{"compound": "AlIrNbLi", "space_group": "F-43m, #216", "method": "WC", "remark": "doubtful: the gap is so narrow that the bands may be crossed or inverted", "calculated band gap [eV]": 0.05}
{"compound": "CdHgSSe", "space_group": "Ima2", "method": "DFT-r2SCAN", "lattice constant a [Å]": 8.539, "lattice constant b [Å]": 8.529, "lattice constant c [Å]": 12.08, "density [g/cm³]": 6.401, "mean distance to the nearest neighbour [Å]": 2.588, "shortest distance from Hg to its first shell of neighbours [Å]": 2.582}
{"compound": "Fe10SnGe", "space_group": "C2/m", "method": "DFT-PBEsol", "net magnetic moment [μB per atom]": 1.70}
{"compound": "CsKInBi", "space_group": "R3m", "system": "at 1 GPa", "method": "HSE12s", "calculated smallest direct gap [eV]": 0.994}
{"compound": "PCl5", "space_group": "P4/nmm", "method": "rev-vdW-DF2", "volume [Å³ per atom]": 26.8}
{"compound": "Al2NP", "space_group": "R3m", "system": "at 4 GPa", "method": "DFT-HSE06", "volume [Å³ per atom]": 14.5}
{"compound": "GdKTe2", "space_group": "R-3m, #166", "system": "uniaxial strain ε = +0.5% along [1-100]", "method": "DFT-PBEsol", "calculated band gap [eV]": 0.70}
{"compound": "Cu2Ni2Co", "space_group": "P-3m1, #164", "method": "MACE-MPA-0 (machine-learned potential)", "formation energy [eV per atom]": 0.00}
{"compound": "Bi2Sn2Ca", "space_group": "R-3m, #166", "method": "DFT-PBEsol", "remark": "without LO-TO splitting", "highest zone-center phonon frequency [cm⁻¹]": 145}
{"compound": "NiPt2Ta", "space_group": "I4/mmm, #139", "system": "uniaxially strained by +3% along [001], zero transverse strain", "method": "DFT-r2SCAN", "density of states within about 0.2 eV of the Fermi level [states/eV per atom]": 0.407, "mean Fermi velocity [10⁵ m/s]": 5.074, "uniaxial stress, positive in tension [GPa]": 11.37}
{"compound": "Ni7Pt2", "space_group": "P-62m", "method": "DFT-PBEsol", "density of states within about 0.2 eV of the Fermi level [states/eV per atom]": 1.781, "spin polarisation near the Fermi level [%]": -73.85, "shear modulus (Hill average) [GPa]": 46.57, "Young's modulus (Hill average) [GPa]": 130.9, "elastic constant C11 [GPa]": 319.1, "elastic constant C12 [GPa]": 231.4}
{"compound": "ZrTa4CrB6", "space_group": "P2/m, #10", "method": "MACE-MPA-0 (machine-learned potential)", "remark": "without LO-TO splitting", "highest zone-center phonon frequency [cm⁻¹]": 685}